Crystal  Space group  Case  Functional  Result
ordered Ta0.5Nb0.5P  Imm2  uniaxially strained by +3% along [010]  r2SCAN meta-GGA  ΔE vs. the undeformed cell 11.43 meV per atom; stress along the uniaxial loading direction (positive for tension) 7.651 GPa
Ba3ZrTi2O9  Cmm2  -0.8% biaxial strain in the (100) plane  PET-MAD-S 1.6 (machine-learned potential)  ΔE vs. the undeformed cell 1.539 meV per atom; mean biaxial stress (tension positive) -2.270 GPa
RuCo2NiSi8  R3m  +0.75% biaxial strain in the (0001) plane  PET-OMat-S (machine-learned potential)  ΔE vs. the undeformed cell 0.807 meV per atom; mean biaxial stress (tension positive) 1.229 GPa
Ga5 Mo2  P4/mbm  shear strain of +3.6% between the [100] and [001] directions  SevenNet-0 (machine-learned potential)  ΔE vs. the undeformed cell -9.792 meV per atom; shear stress σs -0.096 GPa